PBE+D3(BJ) gives a 2D sheet of β-indium monoselenide (2-layer slab) a cleavage energy of 0.30 J/m².